First-principles data

Crystal	Symmetry	Functional	Shear modulus [GPa]	Young's modulus (Y) [GPa]
SrHBr	P4/nmm	r²SCAN	22	55
tetragonal Cd2Pt2Eu	No. 139	r²SCAN	22	60
Lu3MgN	Pm-3m	r²SCAN	57.1	141
monoclinic Ba2P2Se6	No. 14	r²SCAN+rVV10	13	34
LaCuSe2	P21/c	r²SCAN	33	85
hexagonal RbTiC2O6	No. 194	r²SCAN+rVV10	22	58
rhombohedral Ag3SbTe3	No. 148	r²SCAN+rVV10	18	47
cubic CdPt2Tm	No. 225	GGA-PBE	18	51
hexagonal Mo3Si4O8S6	No. 189	r²SCAN+rVV10	35	90
hexagonal Mg2YbB6	No. 191	r²SCAN	119.1	282
SmSbO4	P2/c	r²SCAN	76.1	194
PbPtTe	Pca21	r²SCAN+rVV10	45	118